Computed values

amorphous In-Ga oxide (In:Ga = 3:1), In atom (bonded to 6 O; 2.55 Å from the defect) at interstitial H (charge -1; as a hydroxyl; nearest metals In at 2.5 Å, In at 2.5 Å, In at 2.8 Å, In at 3.0 Å and In at 3.3 Å) by LAK on r²SCAN geometries (remark: such values missed their lab check, which had only other elements; a learned potential made the glass; it may ionize in a larger cell; metals trap two of the electrons, and in HSE06 such forms are almost never as stable as charge +1; includes a lasting rearrangement of the glass; the sign means little, as η is near 1) => quadrupole coupling C_Q of ¹¹⁵In -189 MHz
amorphous In-Ga-Zn oxide (In:Ga:Zn = 1:4:1), In atom (bonded to 5 O and 1 H; to 6 O without the defect; 2.15 Å from the defect) at an O vacancy holding two H (charge 0; as two H on metals; the missing O was bonded to 3 Ga; nearest metals Ga at 2.1 Å, Ga at 2.3 Å, Ga at 2.9 Å, Zn at 3.0 Å and Ga at 3.2 Å) by HSE06 on r²SCAN geometries (remark: such values missed their lab check, which had only other elements; a learned potential made the glass; includes a lasting rearrangement of the glass) => quadrupole coupling C_Q of ¹¹⁵In -191 MHz
amorphous InZnO_x (In/Zn = 5/1), In atom (bonded to 6 O; 3.99 Å from the defect) at an O vacancy holding one H (charge -1; as H on metal; the missing O was bonded to 3 In; nearest metals In at 1.9 Å, In at 2.0 Å, In at 3.4 Å, In at 3.5 Å and Zn at 3.5 Å) by r2SCAN meta-GGA (remark: such values missed their lab check, which had only other elements; a learned potential made the glass; it may ionize in a larger cell; metals trap two of the electrons, and in HSE06 such forms are almost never as stable as charge +1) => quadrupole coupling C_Q of ¹¹⁵In 193 MHz, field-gradient asymmetry η 0.65
amorphous phase of In-Ga-Zn-O with 1:2:1 cation stoichiometry, In atom (bonded to 4 O; to 5 O without the defect; 2.37 Å from the defect) at an O vacancy (charge +2; the missing O was bonded to 1 In and 2 Ga; nearest metals Ga at 2.0 Å, In at 2.4 Å, Ga at 3.0 Å, Ga at 3.1 Å and Ga at 3.2 Å) by HSE06 on r²SCAN geometries (remark: such values missed their lab check, which had only other elements; a learned potential made the glass) => quadrupole coupling C_Q of ¹¹⁵In 308 MHz
amorphous phase of In-Ga-Zn-O with 2:3:1 cation stoichiometry, In atom (neighbours O at 2.16, 2.20, 2.21, 2.22 and 2.49 Å; H at 1.81 Å; nearest metal Ga at 3.02 Å; 1.81 Å from the defect) at an O vacancy with one H 2.1 Å away (charge -1; as H on metal; the missing O was bonded to 1 In and 2 Ga; the metals nearest to the vacant site are Ga at 1.6 Å, Ga at 1.6 Å, In at 2.3 Å, Ga at 3.5 Å and Ga at 3.8 Å) by LAK on r²SCAN geometries (remark: such values missed their lab check, which had only other elements; a learned potential made the glass; metals trap two of the electrons, and in HSE06 such forms are almost never as stable as charge +1) => quadrupole coupling C_Q of ¹¹⁵In -302 MHz, field-gradient asymmetry η 0.28
amorphous In-Ga-Zn oxide (In:Ga:Zn = 10:1:1), In atom (bonded to 6 O; 3.36 Å from the defect) at an O vacancy holding one H (charge -1; as H on metal; the missing O was bonded to 4 In; nearest metals In at 2.0 Å, In at 2.0 Å, In at 2.5 Å, In at 2.5 Å and Zn at 3.4 Å) by LAK on r²SCAN geometries (remark: such values missed their lab check, which had only other elements; a learned potential made the glass; it may ionize in a larger cell; metals trap two of the electrons, and in HSE06 such forms are almost never as stable as charge +1) => quadrupole coupling C_Q of ¹¹⁵In -179 MHz
amorphous phase of In-Ga-Zn-O with 3:1:1 cation stoichiometry, In atom (bonded to 5 O; 3.88 Å from the defect) at an O vacancy (charge +2; the missing O was bonded to 1 In, 1 Ga and 1 Zn; nearest metals In at 2.1 Å, Ga at 2.1 Å, Zn at 2.4 Å, In at 3.2 Å and Ga at 3.3 Å) by LAK on r²SCAN geometries (remark: such values missed their lab check, which had only other elements; a learned potential made the glass; the sign means little, as η is near 1) => quadrupole coupling C_Q of ¹¹⁵In -199 MHz
amorphous phase of In-Ga-Zn-O with 5:1:6 cation stoichiometry, In atom (bonded to 6 O; 3.77 Å from the defect) at an O vacancy (charge 0; the missing O was bonded to 1 In and 2 Zn; nearest metals In at 1.3 Å, Zn at 1.7 Å, Zn at 2.7 Å, Zn at 2.8 Å and Zn at 3.2 Å) by r2SCAN meta-GGA (remark: such values missed their lab check, which had only other elements; a learned potential made the glass; includes a lasting rearrangement of the glass) => quadrupole coupling C_Q of ¹¹⁵In 125 MHz, field-gradient asymmetry η 0.51
amorphous InZnO_x (In/Zn = 1/2), In atom (with a share of the trapped electrons; neighbours O at 2.13, 2.15, 2.31 and 2.49 Å; nearest metal Zn at 2.71 Å; 1.71 Å from the defect) at an O vacancy with one H 3.9 Å away (charge -1; as H on metal; the missing O was bonded to 1 In and 3 Zn; the metals nearest to the vacant site are In at 1.7 Å, Zn at 1.8 Å, In at 2.4 Å, In at 2.5 Å and Zn at 3.2 Å) by r2SCAN meta-GGA (remark: such values missed their lab check, which had only other elements; a learned potential made the glass; it may ionize in a larger cell; metals trap two of the electrons, and in HSE06 such forms are almost never as stable as charge +1; includes a lasting rearrangement of the glass; the sign means little, as η is near 1) => quadrupole coupling C_Q of ¹¹⁵In -245 MHz, field-gradient asymmetry η 0.94
amorphous InGaO_x (In/Ga = 2/1), In atom (bonded to 5 O at 2.09 to 2.21 Å), melt-quench model no. 3, without defects by HSE06 on r²SCAN geometries (remark: such values missed their lab check, which had only other elements; a learned potential made the glass) => quadrupole coupling C_Q of ¹¹⁵In 219 MHz
amorphous In-Ga-Zn oxide (In:Ga:Zn = 3:2:1), In atom (bonded to 5 O; 2.59 Å from the defect) at an O vacancy (charge +2; the missing O was bonded to 2 In and 1 Ga; nearest metals Ga at 2.3 Å, In at 2.5 Å, In at 2.6 Å, Zn at 2.9 Å and In at 3.1 Å) by r2SCAN meta-GGA (remark: such values missed their lab check, which had only other elements; a learned potential made the glass; the sign means little, as η is near 1) => quadrupole coupling C_Q of ¹¹⁵In -243 MHz, field-gradient asymmetry η 0.91
amorphous InGaO_x (In/Ga = 1/5), In atom (bonded to 6 O; 2.43 Å from the defect) at an O vacancy holding two H (charge +2; as one H on metal and a hydroxyl; the missing O was bonded to 3 Ga; nearest metals Ga at 1.9 Å, Ga at 2.2 Å, Ga at 2.3 Å, In at 3.5 Å and Ga at 3.7 Å) by HSE06 on r²SCAN geometries (remark: such values missed their lab check, which had only other elements; a learned potential made the glass) => quadrupole coupling C_Q of ¹¹⁵In 217 MHz
amorphous In-Ga-Zn oxide (In:Ga:Zn = 4:1:1), In atom (bonded to 5 O at 2.08 to 2.22 Å), defect-free, quenched sample 7 by r2SCAN meta-GGA (remark: such values missed their lab check, which had only other elements; a learned potential made the glass) => quadrupole coupling C_Q of ¹¹⁵In -163 MHz, field-gradient asymmetry η 0.74
amorphous phase of In-Ga-Zn-O with 2:1:2 cation stoichiometry, In atom (bonded to 5 O and 1 H; to 6 O without the defect; 2.04 Å from the defect) at an O vacancy holding one H (charge -1; as H on metal; the missing O was bonded to 3 In and 1 Zn; nearest metals In at 1.8 Å, In at 2.2 Å, Zn at 2.2 Å, In at 2.3 Å and Zn at 3.7 Å) by LAK on r²SCAN geometries (remark: such values missed their lab check, which had only other elements; a learned potential made the glass; it may ionize in a larger cell; metals trap two of the electrons, and in HSE06 such forms are almost never as stable as charge +1) => quadrupole coupling C_Q of ¹¹⁵In 103 MHz
amorphous In-Zn oxide (In:Zn = 1:3), In atom (bonded to 6 O; 3.05 Å from the defect) at interstitial H (charge -1; as a hydroxyl; nearest metals In at 2.4 Å, In at 2.5 Å, Zn at 2.6 Å, Zn at 2.8 Å and In at 3.0 Å) by LAK on r²SCAN geometries (remark: such values missed their lab check, which had only other elements; a learned potential made the glass; it may ionize in a larger cell; metals trap two of the electrons, and in HSE06 such forms are almost never as stable as charge +1) => quadrupole coupling C_Q of ¹¹⁵In 202 MHz
amorphous InZnO_x (In/Zn = 2/1), In atom (bonded to 6 O at 2.14 to 2.27 Å), melt-quench model no. 6, without defects by r2SCAN meta-GGA (remark: such values missed their lab check, which had only other elements; a learned potential made the glass) => quadrupole coupling C_Q of ¹¹⁵In -130 MHz, field-gradient asymmetry η 0.29
amorphous InGaO_x (In/Ga = 1/1), In atom (bonded to 4 O; to 5 O without the defect; 3.89 Å from the defect) at an O vacancy with one H 3.3 Å away (charge -1; as H on metal; the missing O was bonded to 1 In and 2 Ga; the metals nearest to the vacant site are In at 1.5 Å, Ga at 1.7 Å, Ga at 2.7 Å, Ga at 3.5 Å and In at 3.7 Å) by HSE06 on r²SCAN geometries (remark: such values missed their lab check, which had only other elements; a learned potential made the glass; metals trap two of the electrons, and in HSE06 such forms are almost never as stable as charge +1) => quadrupole coupling C_Q of ¹¹⁵In 279 MHz
amorphous phase of In-Ga-Zn-O with 1:3:6 cation stoichiometry, In atom (bonded to 5 O and 1 H; to 5 O without the defect; 2.23 Å from the defect) at interstitial H (charge -1; as H on metal; nearest metals Zn at 1.6 Å, In at 2.2 Å, Zn at 2.6 Å, Ga at 2.7 Å and Ga at 3.1 Å) by LAK on r²SCAN geometries (remark: such values missed their lab check, which had only other elements; a learned potential made the glass; usually not the lowest form at this charge; includes a lasting rearrangement of the glass) => quadrupole coupling C_Q of ¹¹⁵In 173 MHz
amorphous In$_2$O$_3$ (a-In$_2$O$_3$), In atom (bonded to 5 O; 2.54 Å from the defect) at interstitial H (charge -1; as a hydroxyl; nearest metals In at 2.5 Å, In at 2.6 Å, In at 2.8 Å, In at 2.8 Å and In at 3.0 Å) by LAK on r²SCAN geometries (remark: such values missed their lab check, which had only other elements; a learned potential made the glass; it may ionize in a larger cell; metals trap two of the electrons, and in HSE06 such forms are almost never as stable as charge +1; includes a lasting rearrangement of the glass) => quadrupole coupling C_Q of ¹¹⁵In -229 MHz
amorphous InZnO_x (In/Zn = 1/5), In atom (bonded to 6 O at 2.10 to 2.32 Å), melt-quench model no. 6, without defects by r2SCAN meta-GGA (remark: such values missed their lab check, which had only other elements; a learned potential made the glass) => quadrupole coupling C_Q of ¹¹⁵In 177 MHz, field-gradient asymmetry η 0.45
amorphous In-Ga-Zn oxide (In:Ga:Zn = 3:1:2), In atom (bonded to 6 O; 2.61 Å from the defect) at interstitial H (charge -1; as a hydroxyl; nearest metals Ga at 2.3 Å, In at 2.6 Å, In at 2.8 Å, In at 2.8 Å and Ga at 3.0 Å) by HSE06 on r²SCAN geometries (remark: such values missed their lab check, which had only other elements; a learned potential made the glass; it may ionize in a larger cell; metals trap two of the electrons, and in HSE06 such forms are almost never as stable as charge +1) => quadrupole coupling C_Q of ¹¹⁵In 160 MHz
amorphous In-Zn oxide (In:Zn = 1:1), In atom (bonded to 6 O; 3.65 Å from the defect) at an O vacancy (charge 0; the missing O was bonded to 2 In and 2 Zn; nearest metals Zn at 1.7 Å, In at 1.8 Å, In at 2.1 Å, Zn at 2.3 Å and Zn at 3.0 Å) by r2SCAN meta-GGA (remark: such values missed their lab check, which had only other elements; a learned potential made the glass) => quadrupole coupling C_Q of ¹¹⁵In 163 MHz, field-gradient asymmetry η 0.46
InGaZnO$_4$ (amorphous, quench rate = 3 K/ps), In atom (bonded to 5 O at 2.03 to 2.28 Å), melt-quench model no. 6, without defects by HSE06 on r²SCAN geometries (remark: such values missed their lab check, which had only other elements; a learned potential made the glass) => quadrupole coupling C_Q of ¹¹⁵In 61 MHz